Computed values

Task: estimate the DFT-r2SCAN result for Sr3In [#225].
Answer: calculated VBM–CBM gap 0.00 eV

Q: What does r²SCAN+rVV10 give for Ba2Ac3O2N3 [#139] (no spin)?
A: The calculated VBM–CBM gap is 0.12 eV.

Task: estimate the DFT-HSE06 result for Mg2MnN2 [#71].
Answer: calculated VBM–CBM gap 0.49 eV

Task: estimate the G0W0 with spin-orbit coupling result for NaTaSe2 [#160].
Answer: calculated VBM–CBM gap 0.93 eV

Q: What does DFT-HSE06 give for Mg5Sc10Zr2Te21Se3 [#156]?
A: The calculated VBM–CBM gap is 0.72 eV.

Q: What does r²SCANh give for Y16MnGa15O48 [#6]?
A: The calculated VBM–CBM gap is 3.38 eV.

Task: estimate the DFT-HSE06 result for La3ZnGaS7 [P63].
Answer: calculated VBM–CBM gap 3.15 eV

Task: estimate the DFT-HSE06 result for Cs2AgCl3 [#62].
Answer: calculated VBM–CBM gap 4.56 eV

Q: What does DFT-HSE06 give for Ag2MgO4 [#141]?
A: The calculated VBM–CBM gap is 2.25 eV.

Task: estimate the DFT-HSE06 result for MnIn4ON4 [#36].
Answer: calculated VBM–CBM gap 0.73 eV

Q: What does DD-RSH-CAM with spin-orbit coupling give for CsRbBa2Zr2Nb2O12 [#115]?
A: The calculated VBM–CBM gap is 4.57 eV.

Q: What does DFT-r2SCAN give for CuScHf2N4 [#65]?
A: The calculated VBM–CBM gap is 0.00 eV.